Calculated properties

B3LYP-D4/C-PCM with 12 explicit outer waters gives aqueous [Cu(C5H10NO2S)(H2O)2] (tetrahedral, singlet, ligand bound by 1 amine N and 1 thioether S; ligand, in any protonation state: L-methioninate) a mean bond length from Cu to the ligand's amine N of 2.108 Å, a mean bond length from Cu to the ligand's thioether S of 2.271 Å, a mean bond length from Cu to water of 2.191 Å, a number of hydrogen bonds donated to the outer waters of 2 and a number of hydrogen bonds accepted from the outer waters of 4.